Simulation summary

compound & space group & functional & remark & formation energy referenced to the P$\bar{6}$m2 phases of SrCd$_{6}$Zn$_{4}$ and SrCd$_{6}$Ag$_{4}$ [meV atom⁻¹] \\
\hline
orthorhombic SrCd$_{6}$Zn$_{2}$Ag$_{2}$ & No. 38 & DFT (PBEsol) & doubtful & 2.077 \\